- wurtzite CdSe (space group #186), (112̄0)-oriented surface, d_slab = 8.6 Å: PBE+D3(BJ) surface energy 0.4 J/m2
- CoNiGeSi (space group P21), (100) surface, 4.6 Å film: PBE surface energy 1.1 J/m2
- Ru₃Cu (space group #187), (112̄0)-oriented surface, d_slab = 8.1 Å: PET-OMAD-S (machine-learned potential) surface energy 3.1 J/m2
- alpha-W, (111)-oriented surface, d_slab = 6.4 Å: r²SCAN (remark: doubtful: it includes the strain energy of another functional's geometry) surface energy 3.9 J/m2; vs lab value: W (Im-3m): mean surface energy = 2.9 J/m²
- umangite (Cu₃Se₂), (100)-oriented surface, d_slab = 9.6 Å: optB88-vdW (remark: doubtful: it includes the strain energy of another functional's geometry) surface energy 1.1 J/m2
- PbCdTe2 (space group R-3m), (10-10) surface, 3.9 Å film: r²SCAN (remark: doubtful: it includes the strain energy of another functional's geometry) surface energy 0.4 J/m2
- VTaO₄ (space group #119), (100)-oriented surface, d_slab = 3.9 Å: PBEsol surface energy 0.7 J/m2
- δ′-NbN, (101̄0)-oriented surface, d_slab = 5.2 Å: PBEsol (remark: doubtful: it includes the strain energy of another functional's geometry) surface energy 2.5 J/m2